Crystal & System & Theory & Remark & Result \\
\hline
pristine W(110) & ordered monolayer of the phosphonic acid C12H27O3P (R-PO(OH)2 → RPO3* + H2, R = dodecyl) & rev-vdW-DF2 & not checked against measurements; a small difference, which magnifies errors & energy change per molecule added on taking the packing density from 3.54 to 4.04 per nm² (negative if energy is released) -4.8 eV; energy change per molecule added on taking the packing density from 4.04 to 4.72 per nm² (negative if energy is released) -4.6 eV \\
amorphous WO3 with 4.1 OH per nm² (a model of tungsten's native oxide) & inhibitor layer of butanethiol (bound by BuSH + OH* → C4H9S* + H2O), 1.46 nm² cell & optB88-vdW//r2SCAN+rVV10 & r2SCAN+rVV10 missed its lab check on layers' densities and losses; one patch of a glass that a learned potential made; the full layer is unfavourable at 200 °C and 100 Pa; this layer may not form & reaction energy per newly adsorbed molecule as the surface density rises from 3.4 to 4.1 molecules/nm² 0.11 eV \\
pristine Cu(111) & ordered monolayer of the phosphonic acid C4H11O3P (R-PO(OH)2 → RPO3* + H2, R = butyl) & r2SCAN+rVV10 on rev-vdW-DF2 geometries & not checked against measurements; a small difference, which magnifies errors; at one density or more, includes a rearrangement of the surface; at one density or more, without spin, though the layer may be magnetic & energy change per molecule added on taking the packing density from 4.55 to 5.21 per nm² (negative if energy is released) 2.1 eV \\
bare monoclinic HfO2(001) & ordered monolayer of the sulfonic acid C8H18O3S (R-SO3H → RSO3* + H*, R = octyl, H* on a surface anion) & BEEF-vdW on rev-vdW-DF2 geometries & not checked against measurements; a small difference, which magnifies errors; at one density or more, includes a rearrangement of the surface & energy change per molecule added on taking the packing density from 2.53 to 3.79 per nm² (negative if energy is released) -2.0 eV \\